DFT results

We ran LAK ΔSCF on r²SCAN geometries on a Zn atom (with a share of the trapped electrons; neighbours O at 1.93, 2.04 and 2.05 Å; nearest metal Zn at 2.48 Å; 4.13 Å from the defect) at interstitial H (charge -1; as a hydroxyl; nearest metals Zn at 2.3 Å, Zn at 2.4 Å, Zn at 2.6 Å, Zn at 2.7 Å and Ga at 3.0 Å) in amorphous Ga-Zn oxide (Ga:Zn = 1:2) (remark: not checked against measurements; a learned potential made the glass; metals trap two of the electrons, and in HSE06 such forms are almost never as stable as charge +1; includes a lasting rearrangement of the glass; without the cell's charged background, about 0.2 eV higher per unit of positive charge) and found that its core-level Zn 2p binding-energy shift (relative to its element's mean in the defect-free film) is -0.48 eV.